gaseous SbCl2(OtBu), name: (tert-butoxo)dichloroantimony
functional: G0W0@ωB97X-D3(BJ)//ωB97X-D3(BJ)
BE of occupied level 1 (levels counted from the highest, degeneracies grouped): 10.3 eV

gaseous AlH2(OtBu), name: (tert-butoxo)dihydridoaluminium
functional: G0W0@ωB97X-D3(BJ)//ωB97X-D3(BJ)
BE of occupied level 1 (levels counted from the highest, degeneracies grouped): 10.4 eV

gaseous LuMe, name: methyllutetium
functional: G0W0@ωB97X-D3(BJ)//ωB97X-D3(BJ)
remark: not checked against measurements
BE of occupied level 1 (levels counted from the highest, degeneracies grouped): 6.4 eV
BE of occupied level 2 (levels counted from the highest, degeneracies grouped): 9.6 eV
BE of occupied level 3 (levels counted from the highest, degeneracies grouped): 13.3 eV
BE of occupied level 4 (levels counted from the highest, degeneracies grouped): 16.5 eV
BE of occupied level 5 (levels counted from the highest, degeneracies grouped): 16.8 eV
BE of occupied level 6 (levels counted from the highest, degeneracies grouped): 21.1 eV

gaseous Co(SiH3)(CO), name: carbonyl(silyl)cobalt
functional: G0W0@ωB97X-D3(BJ)//ωB97X-D3(BJ)
remark: not checked against measurements
BE of occupied level 1 (levels counted from the highest, degeneracies grouped): 8.7 eV
BE of occupied level 2 (levels counted from the highest, degeneracies grouped): 8.9 eV
BE of occupied level 3 (levels counted from the highest, degeneracies grouped): 9.0 eV
BE of occupied level 4 (levels counted from the highest, degeneracies grouped): 10.4 eV
BE of occupied level 5 (levels counted from the highest, degeneracies grouped): 10.7 eV
BE of occupied level 6 (levels counted from the highest, degeneracies grouped): 10.7 eV